Calculations on trigonal Ga₃AlAs₂Sb₂ in P3m1, #156 (-1% (112̄0) biaxial strain) with DFT-r2SCAN (remark: without LO-TO splitting) yield a highest-frequency Γ mode without LO–TO splitting of 361 cm-1.